Compound & Symmetry & Case & Method & Total spin magnetic moment of the cell [μB] & Maximum local spin moment [μB] \\
\hline
Ga$_{4}$Al$_{3}$As$_{6}$Sb & Cm & neutral antisite As on the Al sublattice (As$_{\mathrm{Al}}$) (site 1 of 3), supercell size: 56 atoms & r2SCAN+D3(BJ) & 0.000 & 0.000 \\